At the r²SCAN level, an O atom (bonded to 3 In and 1 Ga; 3.79 Å from the defect) at interstitial H (charge -1; as a hydroxyl; nearest metals Ga at 2.3 Å, In at 2.8 Å, In at 2.9 Å, In at 3.2 Å and In at 3.3 Å) in a-InGaZnO4 (remark: not checked against measurements; a learned potential made the glass; it may ionize in a larger cell; metals trap two of the electrons, and in HSE06 such forms are almost never as stable as charge +1; without the cell's charged background, about 0.2 eV higher per unit of positive charge; with the core hole its sign may differ) shows an initial-state O 1s core-level binding energy shift relative to the O average in the defect-free film of 0.12 eV and an O 1s binding energy shift in the initial-state approximation, relative to the same atom without the defect of 0.06 eV.